Calculated properties

| formula | space group | case | method | remark | result |
|---|---|---|---|---|---|
| monoclinic hafnia | - | point defect Fe_i, in the lowest-lying minimum on its diffusion path | hybrid DFT (HSE06) | a rival form or path lies close; the supercell may bias an open shell's anisotropy; not checked against measurements | lowest principal value of the elastic dipole (positive if it expands the crystal) (charge +3, Fermi level at the valence band top) 3.1 eV; middle principal value of the elastic dipole (positive if it expands the crystal) (charge +3, Fermi level at the valence band top) 11.6 eV; highest principal value of the elastic dipole (positive if it expands the crystal) (charge +3, Fermi level at the valence band top) 18.4 eV |
| tetragonal HfSiO4 (hafnium silicate) | I41/amd | point defect Sb_Hf, most stable geometry for each charge state | hybrid DFT (HSE06) | not checked against measurements | lowest principal value of the elastic dipole (positive if it expands the crystal) (charge +1, Fermi level at the valence band top) -7.5 eV; middle principal value of the elastic dipole (positive if it expands the crystal) (charge +1, Fermi level at the valence band top) -7.5 eV; highest principal value of the elastic dipole (positive if it expands the crystal) (charge +1, Fermi level at the valence band top) -4.1 eV |
| hexagonal lanthana | P-3m1 | O_i-O_i associate, most stable geometry for each charge state | DFT (r2SCAN) | not checked against measurements | lowest principal value of the elastic dipole (positive if it expands the crystal) (charge -4, Fermi level at the valence band top) 17.2 eV; middle principal value of the elastic dipole (positive if it expands the crystal) (charge -4, Fermi level at the valence band top) 25.3 eV; highest principal value of the elastic dipole (positive if it expands the crystal) (charge -4, Fermi level at the valence band top) 34.6 eV |
| AlN (aluminum nitride) | - | point defect Si_Al, most stable geometry for each charge state | DD-r²SCAN | not checked against measurements | lowest principal value of the elastic dipole (positive if it expands the crystal) (charge +1, Fermi level at the valence band top) -8.5 eV; middle principal value of the elastic dipole (positive if it expands the crystal) (charge +1, Fermi level at the valence band top) -8.5 eV; highest principal value of the elastic dipole (positive if it expands the crystal) (charge +1, Fermi level at the valence band top) 1.8 eV |
| beta-Ga2O3 | C2/m | vacancy of Ga next to a vacancy of O, in its lowest form at each charge | hybrid DFT (HSE06) | not checked against measurements | lowest principal value of the elastic dipole (positive if it expands the crystal) (charge -1, Fermi level at the valence band top) -12.5 eV; middle principal value of the elastic dipole (positive if it expands the crystal) (charge -1, Fermi level at the valence band top) 1.8 eV; highest principal value of the elastic dipole (positive if it expands the crystal) (charge -1, Fermi level at the valence band top) 6.5 eV |
| AlAs (aluminum arsenide) | - | point defect B_i, in the lowest-lying minimum on its diffusion path | hybrid DFT (HSE06) | a rival form or path lies close; not checked against measurements | lowest principal value of the elastic dipole (positive if it expands the crystal) (charge +1, Fermi level at the valence band top) 6.4 eV; middle principal value of the elastic dipole (positive if it expands the crystal) (charge +1, Fermi level at the valence band top) 6.4 eV; highest principal value of the elastic dipole (positive if it expands the crystal) (charge +1, Fermi level at the valence band top) 14.5 eV |
| diamond cubic Si | Fd-3m | Ga on Si's site next to interstitial C, in its lowest form at each charge | hybrid DFT (HSE06) | - | lowest principal value of the elastic dipole (positive if it expands the crystal) (charge -1, Fermi level at the valence band top) -5.7 eV; middle principal value of the elastic dipole (positive if it expands the crystal) (charge -1, Fermi level at the valence band top) 6.6 eV; highest principal value of the elastic dipole (positive if it expands the crystal) (charge -1, Fermi level at the valence band top) 17.8 eV |
| alpha-quartz silica | - | point defect Fe_i, most stable geometry for each charge state | DFT (r2SCAN) | the supercell may bias an open shell's anisotropy; not checked against measurements | lowest principal value of the elastic dipole (positive if it expands the crystal) (charge +2, Fermi level at the valence band top) -1.2 eV; middle principal value of the elastic dipole (positive if it expands the crystal) (charge +2, Fermi level at the valence band top) -0.5 eV; highest principal value of the elastic dipole (positive if it expands the crystal) (charge +2, Fermi level at the valence band top) 4.7 eV |
| rutile tin dioxide | P42/mnm | point defect V_Sn, most stable geometry for each charge state | hybrid DFT (HSE06) | the same atoms are lower as another defect; a doubtful state; the spin is unsure; not checked against measurements | lowest principal value of the elastic dipole (positive if it expands the crystal) (charge 0) -5.4 eV; middle principal value of the elastic dipole (positive if it expands the crystal) (charge 0) 5.6 eV; highest principal value of the elastic dipole (positive if it expands the crystal) (charge 0) 20.0 eV |
| InP (indium phosphide) | - | point defect O_i, in the lowest-lying minimum on its diffusion path | DFT-PBEsol | the same calculation in r2SCAN missed its lab check | lowest principal value of the elastic dipole (positive if it expands the crystal) (charge 0) 2.8 eV; middle principal value of the elastic dipole (positive if it expands the crystal) (charge 0) 3.1 eV; highest principal value of the elastic dipole (positive if it expands the crystal) (charge 0) 10.9 eV |
| fcc Ir | Fm-3m | Ta on Ir's site next to a vacancy of Ir, in the lowest form on its migration path | DFT (r2SCAN) | a rival form or path lies close; the same calculation in PBEsol missed its lab check | lowest principal value of the elastic dipole (positive if it expands the crystal) -8.5 eV; middle principal value of the elastic dipole (positive if it expands the crystal) -4.7 eV; highest principal value of the elastic dipole (positive if it expands the crystal) -4.4 eV |
| fluorite calcium fluoride | - | V_F-V_Ca associate, most stable geometry for each charge state | DFT (r2SCAN) | the supercell may bias an open shell's anisotropy; not checked against measurements | lowest principal value of the elastic dipole (positive if it expands the crystal) (charge -2, Fermi level at the valence band top) 9.1 eV; middle principal value of the elastic dipole (positive if it expands the crystal) (charge -2, Fermi level at the valence band top) 9.7 eV; highest principal value of the elastic dipole (positive if it expands the crystal) (charge -2, Fermi level at the valence band top) 9.7 eV |
| monoclinic HfZrO4 (HZO) | Pc | H_i-Si_Hf associate, chemically ordered alloy, most stable configuration at every charge state | DFT (r2SCAN) | not checked against measurements | lowest principal value of the elastic dipole (positive if it expands the crystal) (charge -1, Fermi level at the valence band top) 8.8 eV; middle principal value of the elastic dipole (positive if it expands the crystal) (charge -1, Fermi level at the valence band top) 9.2 eV; highest principal value of the elastic dipole (positive if it expands the crystal) (charge -1, Fermi level at the valence band top) 13.1 eV |
| zinc blende SiGe | - | V_Si-P_Ge associate, chemically ordered alloy, most stable configuration at every charge state | DFT (r2SCAN) | not checked against measurements | lowest principal value of the elastic dipole (positive if it expands the crystal) (charge 0) -19.9 eV; middle principal value of the elastic dipole (positive if it expands the crystal) (charge 0) -8.0 eV; highest principal value of the elastic dipole (positive if it expands the crystal) (charge 0) 1.6 eV |
| 4H-silicon carbide | - | point defect Rh_i, most stable geometry for each charge state | DFT (r2SCAN) | not checked against measurements | lowest principal value of the elastic dipole (positive if it expands the crystal) (charge -1, Fermi level at the valence band top) 23.1 eV; middle principal value of the elastic dipole (positive if it expands the crystal) (charge -1, Fermi level at the valence band top) 23.1 eV; highest principal value of the elastic dipole (positive if it expands the crystal) (charge -1, Fermi level at the valence band top) 27.8 eV |
| GaN (gallium nitride) | - | point defect Rh_i, most stable geometry for each charge state | hybrid DFT (HSE06) | not checked against measurements | lowest principal value of the elastic dipole (positive if it expands the crystal) (charge 0) 22.6 eV; middle principal value of the elastic dipole (positive if it expands the crystal) (charge 0) 24.5 eV; highest principal value of the elastic dipole (positive if it expands the crystal) (charge 0) 27.4 eV |
| monoclinic InGaZnO4 (IGZO) | P2/m | point defect Sc_Ga, chemically ordered cations, lowest-energy relaxed structure in each charge state | DFT (r2SCAN) | not checked against measurements | lowest principal value of the elastic dipole (positive if it expands the crystal) (charge 0) 5.1 eV; middle principal value of the elastic dipole (positive if it expands the crystal) (charge 0) 7.0 eV; highest principal value of the elastic dipole (positive if it expands the crystal) (charge 0) 7.2 eV |
| α-aluminum oxide | - | point defect P_Al, most stable geometry for each charge state | hybrid DFT (HSE06) | not checked against measurements | lowest principal value of the elastic dipole (positive if it expands the crystal) (charge 0) 8.1 eV; middle principal value of the elastic dipole (positive if it expands the crystal) (charge 0) 8.1 eV; highest principal value of the elastic dipole (positive if it expands the crystal) (charge 0) 18.5 eV |
| diamond-cubic Ge | Fd-3m | vacancy of Ge, in its lowest form at each charge | DFT (r2SCAN) | the spin is unsure | lowest principal value of the elastic dipole (positive if it expands the crystal) (charge 0) -13.2 eV; middle principal value of the elastic dipole (positive if it expands the crystal) (charge 0) -13.2 eV; highest principal value of the elastic dipole (positive if it expands the crystal) (charge 0) -0.1 eV |
| alpha-MoSi2 | I4/mmm | vacancy of Si | RPBE | not checked against measurements | lowest principal value of the elastic dipole (positive if it expands the crystal) -9.8 eV; middle principal value of the elastic dipole (positive if it expands the crystal) -9.8 eV; highest principal value of the elastic dipole (positive if it expands the crystal) 10.7 eV |
| WC-type tantalum nitride | - | V_N-F_N associate, in the lowest-lying minimum on its diffusion path | RPBE | a rival form or path lies close; a doubtful electronic state; not checked against measurements | lowest principal value of the elastic dipole (positive if it expands the crystal) 1.6 eV; middle principal value of the elastic dipole (positive if it expands the crystal) 7.9 eV; highest principal value of the elastic dipole (positive if it expands the crystal) 14.7 eV |
| B20 cobalt monosilicide | P213 | point defect S_Si | RPBE | not checked against measurements | lowest principal value of the elastic dipole (positive if it expands the crystal) -0.5 eV; middle principal value of the elastic dipole (positive if it expands the crystal) 2.2 eV; highest principal value of the elastic dipole (positive if it expands the crystal) 2.2 eV |
| cubic diamond (carbon) | - | point defect Ag_C, most stable geometry for each charge state | DFT (r2SCAN) | the spin is unsure | lowest principal value of the elastic dipole (positive if it expands the crystal) (charge -1, Fermi level at the valence band top) 35.7 eV; middle principal value of the elastic dipole (positive if it expands the crystal) (charge -1, Fermi level at the valence band top) 36.4 eV; highest principal value of the elastic dipole (positive if it expands the crystal) (charge -1, Fermi level at the valence band top) 51.1 eV |
| cubic Y2O3 | Ia-3 | Ti on Y's site next to a vacancy of Y, in the lowest form on its migration path | DFT (r2SCAN) | a rival form or path lies close; not checked against measurements | lowest principal value of the elastic dipole (positive if it expands the crystal) (charge -2, Fermi level at the valence band top) -9.3 eV; middle principal value of the elastic dipole (positive if it expands the crystal) (charge -2, Fermi level at the valence band top) -3.6 eV; highest principal value of the elastic dipole (positive if it expands the crystal) (charge -2, Fermi level at the valence band top) 2.9 eV |
| Cu (copper) | - | V_Cu-Au_Cu associate, in the lowest-lying minimum on its diffusion path | DFT-PBEsol | a rival form or path lies close; this method missed its lab check | lowest principal value of the elastic dipole (positive if it expands the crystal) 1.3 eV; middle principal value of the elastic dipole (positive if it expands the crystal) 2.7 eV; highest principal value of the elastic dipole (positive if it expands the crystal) 3.2 eV |
| quartz-type germania | - | point defect B_Ge, most stable geometry for each charge state | hybrid DFT (HSE06) | the supercell may bias an open shell's anisotropy; not checked against measurements | lowest principal value of the elastic dipole (positive if it expands the crystal) (charge 0) -5.2 eV; middle principal value of the elastic dipole (positive if it expands the crystal) (charge 0) -3.4 eV; highest principal value of the elastic dipole (positive if it expands the crystal) (charge 0) 1.9 eV |
| β-silicon nitride | P63/m | V_N-P_Si associate, most stable geometry for each charge state | DFT (r2SCAN) | not checked against measurements | lowest principal value of the elastic dipole (positive if it expands the crystal) (charge 0) -17.1 eV; middle principal value of the elastic dipole (positive if it expands the crystal) (charge 0) -7.7 eV; highest principal value of the elastic dipole (positive if it expands the crystal) (charge 0) 9.0 eV |
| C-type scandia | - | H_i-V_Sc associate, most stable geometry for each charge state | DD-r²SCAN | not checked against measurements | lowest principal value of the elastic dipole (positive if it expands the crystal) (charge 0) -3.0 eV; middle principal value of the elastic dipole (positive if it expands the crystal) (charge 0) 7.7 eV; highest principal value of the elastic dipole (positive if it expands the crystal) (charge 0) 10.8 eV |
| cubic boron arsenide | F-43m | H_i-H_i associate, most stable geometry for each charge state | hybrid DFT (HSE06) | not checked against measurements | lowest principal value of the elastic dipole (positive if it expands the crystal) (charge 0) 6.9 eV; middle principal value of the elastic dipole (positive if it expands the crystal) (charge 0) 6.9 eV; highest principal value of the elastic dipole (positive if it expands the crystal) (charge 0) 17.4 eV |
| m-zirconium dioxide | - | point defect C_i, most stable geometry for each charge state | hybrid DFT (HSE06) | not checked against measurements | lowest principal value of the elastic dipole (positive if it expands the crystal) (charge +4, Fermi level at the valence band top) 9.3 eV; middle principal value of the elastic dipole (positive if it expands the crystal) (charge +4, Fermi level at the valence band top) 13.0 eV; highest principal value of the elastic dipole (positive if it expands the crystal) (charge +4, Fermi level at the valence band top) 28.2 eV |
| bixbyite indium(III) oxide | Ia-3 | V_O-V_O associate, most stable geometry for each charge state | hybrid DFT (HSE06) | not checked against measurements | lowest principal value of the elastic dipole (positive if it expands the crystal) (charge +2, Fermi level at the valence band top) 0.4 eV; middle principal value of the elastic dipole (positive if it expands the crystal) (charge +2, Fermi level at the valence band top) 2.1 eV; highest principal value of the elastic dipole (positive if it expands the crystal) (charge +2, Fermi level at the valence band top) 6.1 eV |
| zinc-blende GaP | F-43m | Si on Ga's site next to a vacancy of Ga, in the lowest form on its migration path | DFT (r2SCAN) | not checked against measurements | lowest principal value of the elastic dipole (positive if it expands the crystal) (charge -2, Fermi level at the valence band top) -9.8 eV; middle principal value of the elastic dipole (positive if it expands the crystal) (charge -2, Fermi level at the valence band top) -9.2 eV; highest principal value of the elastic dipole (positive if it expands the crystal) (charge -2, Fermi level at the valence band top) -8.0 eV |